Simulation summary

PBEsol ΔSCF on r²SCAN+rVV10 geometries run on hydroxylated (111)-oriented slab of bixbyite In₂O₃ with 3.4 bridged OH groups per nm², surface In atom (bonded to 5 O, and to O of the adsorbate; 1.4 Å below the adsorbate-free surface's top heavy atom; one of 2 alike) beside the adsorbed product of the step OH* + EtOH → OEt* + H2O, 0.56 nm⁻² coverage (remark: the product may have lower forms) finished: core-level In 3d5/2 binding-energy shift (relative to the substrate's own line) = 0.16 eV